Computed values

| Formula | Symmetry | Case | Functional | Remark | Result |
|---|---|---|---|---|---|
| Nb2SiTe4 | P21/c | Nb vacancy, site 4e at 0.35 0.71 0.25, in the growth that favours it most | r²SCAN+rVV10 with HSE06 band edges | - | ΔEf(q = 0) with the Fermi energy at the VBM 1.40 eV; ΔEf(q = -1) with the Fermi energy at the VBM 1.44 eV; ΔEf(q = -2) with the Fermi energy at the VBM 1.93 eV; ΔEf(q = -3) with the Fermi energy at the VBM 2.38 eV |
| ordered ZrSb₀.₂₅As₀.₂₅P₀.₅ | P6̄m2, #187 | (0001) surface, Zr-terminated, with P, Zr and As beneath and, on the other side, Sb-terminated, with Zr beneath | r²SCAN | - | average surface formation energy 2.02 J m-2; half the trace of the mean surface stress tensor (tensile positive) 3.9 N/m |
| KS₂O₃ | Cc, #9 | fluorine replacing oxygen, site 4a at 0.12 0.06 0.44 | HSE06 | - | ε(0/+1) − Ev 2.16 eV; Ec − ε(0/+1) 2.96 eV; ε(−1/0) − Ev 2.69 eV; Ec − ε(−1/0) 2.42 eV |
| V₂P | Pnma, #62 | neutral vacant phosphorus site, P-rich | r²SCAN | - | energy of formation 3.38 eV |
| HfS₁.₈₇₂O₀.₁₂₈ | P3̄m1, #164 | random substitutional alloy | r²SCAN+rVV10 | - | cell volume per atom 22.1 A^3/atom |
| Ag₃PS₄ | Pmn2₁, #31 | vacant sulfur site, site 4b at 0.22 0.66 0.57, in the growth that favours it most | r²SCAN with HSE06 band edges | further charges may be stable | defect formation energy E^f for a mid-gap Fermi level 1.23 eV |
| MoCoTeO₆ | P2₁2₁2, #18 | neutral vacant cobalt site, Co-rich | r²SCAN+U+rVV10 | - | energy of formation 4.85 eV |
| baddeleyite-type HfO₂ | - | complex of a copper interstitial defect and nitrogen replacing oxygen | r²SCAN | the host may rearrange around N_O–Cu_i(+6); N_O–Cu_i(+6) may not be converged | pairing energy for N_O⁺⁴ + Cuᵢ⁺² ⇌ (N_O-Cuᵢ)⁺⁶ (positive = bound) -1.39 eV |
| cubic CdTe | - | complex of phosphorus replacing tellurium and silver replacing cadmium | HSE06 | the host may rearrange around Ag_Cd–P_Te(0) | pairing energy for neutral defects (positive = bound) 0.68 eV |
| La3IrAl3Si2 | P-62m | (11-20) surface, ending in Al over 2 La | r²SCAN | - | E_vac − EF 2.42 eV |
| CoLa₄N | C2/m, #12 | - | r²SCAN+rVV10 | - | cell volume per atom 28.1 A^3/atom |
| SiSe2 | P21/c | As on Si's site, site 4e at 0.34 0.15 0.72, in the growth that favours it most | r²SCAN+rVV10 with HSE06 band edges | - | ΔEf(q = +1) with the Fermi energy at the VBM -0.23 eV; ΔEf(q = 0) with the Fermi energy at the VBM 0.61 eV; ΔEf(q = -1) with the Fermi energy at the VBM 2.29 eV |